1. α-cristobalite SiO2(101) with 4.9 single silanols per nm², band of the antisymmetric C-H stretch of CH2 bonded to two C (2 modes per cell) at the reacting site after the step O-H* + Ir(MeCp)(chd) → O-Ir(chd)* + MeCpH (chd = 1,3-cyclohexadiene), 1.6 nm² cell: rev-vdW-DF2 (remark: not checked against measurements; the product may have lower forms) IR intensity per cell with the field normal to the surface 4.7 km/mol